According to PET-OMat-S (machine-learned potential), the (11-20) surface of rhombohedral Al4C3 (space group R-3m) (6.6 Å film) has a surface formation energy of 1.81 J/m2.
According to DFT (PBEsol), a neutral tin-on-lead antisite (Sn_Pb) (8-fold site) in Pb3Ti2SnO9 (space group No. 99) (30-atom cell, from the pure elements) has a defect formation enthalpy ΔHf of 0.15 eV.
According to DFT (PBEsol), a neutral C vacancy (next to 1 Al and 3 V) in AlVC2 (space group P3m1) (32-atom cell, from the pure elements) (remark: doubtful: it includes the strain energy of another functional's geometry) has a defect formation enthalpy ΔHf of 0.10 eV.
At the r2SCAN meta-GGA level, arsenic replacing silicon (As_Si) (next to 2 Co, 2 Ni and 6 Si) in CoNi3Si8 (space group No. 65) (12.5% As) shows an electronic DOS in a window of about ±0.4 eV centered on the Fermi energy of 0.265 states/eV per atom.
According to DFT (PBE), the (11-20) K4HgP2 surface (space group No. 166) (11.2 Å film) has a theoretical band gap of 0.63 eV.
At the HSE06@PBE level, a 2D sheet of TlGaS2 (space group No. 156) (2 layers) (remark: doubtful) shows a valence band maximum below the vacuum level of 7.13 eV.
According to DFT (PBE), aluminum replacing tin (Al_Sn) (next to 1 C) in Sn2CGe (space group No. 8) (1 in 18) has a lattice constant a of 13.05 Å, a b of 3.892 Å, a unit cell dimension c of 11.47 Å, an avg. dopant–NN distance of 2.005 Å and a change in average atomic volume of -1.760 %.
According to DFT (PBEsol), a neutral titanium monovacancy (V_Ti) in cubic SrTiO3 (35-atom cell) has a maximum site-projected spin moment of 0.283 Bohr magnetons.
According to r2SCAN meta-GGA, a (0001) slab of Ti3Pb (about 10 Å thick, with Sn for the outermost Pb) has a total magnetic moment per atom of 0.31 μB/atom.
At the revPBE level, tin replacing gallium (Sn_Ga) (next to 1 As and 3 Sb) in Ga3AsSb2 (space group No. 156) (1 in 12) shows an electronic DOS in a window of about ±0.4 eV centered on the Fermi energy of 0.119 states/eV per atom.
According to r2SCAN meta-GGA, the (10-11) LuInO3 surface (space group No. 148) (9.2 Å film) has a theoretical band gap of 2.18 eV.
At the PW91 level, the (101) ordered W0.5Mo0.5Si2 surface (space group No. 123) (8.9 Å film) shows a work function of 5.01 eV.